Crystal  Space group  Theory  Remark  Net magnetic moment [μB/atom]
thortveitite-type Mn2P2O7  C2/m  r²SCAN+U  -  0.00
Hf4ZnN2  Cmcm  r2SCAN meta-GGA  -  0.00
ordered CdTe0.5S0.5  Pna2_1  r2SCAN meta-GGA  -  0.00
Y4Hf3N8  P4_132  HSE06 hybrid DFT  -  0.00
ScB3C3  P63/mcm  r2SCAN meta-GGA  -  0.00
NaCuMgSnS4  Pc  HSE06 hybrid DFT  -  0.00
monoclinic RhBi2  -  r²SCAN+rVV10  -  0.00
Sm2MnRhO6  P21/c  r²SCAN+U  4f moments left out  0.00
NaMo3O2N2  P2_1/m  DFT (PBEsol)  -  0.00
ZrN  P6_3/mmc  DFT-LDA  -  0.00
BaCa7Cd2O10  R-3m  HSE06 hybrid DFT  -  0.00
ZnCO3  P4_122  r2SCAN meta-GGA  -  0.00